First-principles data

| Compound | System | Theory | Remark | Principal ¹³⁹La hyperfine value (smallest in size) [MHz] | Principal ¹³⁹La hyperfine value (middle in size) [MHz] | Principal ¹³⁹La hyperfine value (largest in size) [MHz] |
|---|---|---|---|---|---|---|
| hexagonal La2O3 | F atom occupying an O lattice site paired with a vacant O site, charge -3, spin 1, on the O site with 6 La at a mean 2.73 Å and the O site with 4 La at a mean 2.39 Å, about C1 symmetry, nucleus: La with 6 O at 2.41 to 3.16 Å, 3.75 Å from the atom with the most spin | HSE | hardly checked against measurements for such a metal; the ground state is unsure; the orbital term is left out, and may be large; the isotropic part lacks core polarization | 32.0 | 42.9 | 54.2 |